Simulation summary

## hexagonal strontium aluminate [P6322]
MS2 results
average electron effective mass: 0.44 m₀